DFT results

amorphous InGaZnO4 of low density (4.75 g/cm³), H atom (of a hydroxyl; nearest O at 0.968 and 2.42 Å; its O has Zn at 2.07 Å (which has 5 O), In at 2.09 Å (4 O)) at an O vacancy holding two H (charge +2; as one H on metal and a hydroxyl; the missing O was bonded to 2 In, 1 Ga and 1 Zn; nearest metals Zn at 2.0 Å, Ga at 2.1 Å, In at 2.6 Å, In at 2.7 Å and Ga at 3.3 Å) by HSE06 on r2SCAN geometries (remark: such values missed their lab check, which had only other elements; a learned potential made the glass) -> quadrupole coupling C_Q of ²H 0.300 MHz, field-gradient asymmetry η 0.09